According to r2SCAN meta-GGA, Bi2GaO5 [Cmc21] (wavelength: 555, thickness: 200) has a reflectance (555 nm) of 13 %, a plasmonic FOM (−Re ε/Im ε) at 555 nm of 0.00, a lightness L* of 43, a CIE a* of 5, a CIE b* of -4 and a metric chroma (C*) of 7.

According to r2SCAN meta-GGA, Mg8Ti3TaCO7N4 [P3m1] has a reflectance (555 nm) of 11 %.